GeIrSi (Pnma) was studied in DFT-LDA (remark: doubtful: it includes the strain energy of another functional's geometry), where its formation energy per atom equals -0.32 eV per atom. AlInSe2 (C2/c) was studied in r2SCAN meta-GGA, where its formation energy per atom equals -0.81 eV per atom.